Benchmark for BaMn2O4(O2)2 (Fddd)

Density: expt.: 3.77 g/cm³; 3.78 g/cm³ (orthorhombic, pycnometry) | calculated: r²SCAN+U 3.85 g/cm³; r2SCAN meta-GGA 4.22 g/cm³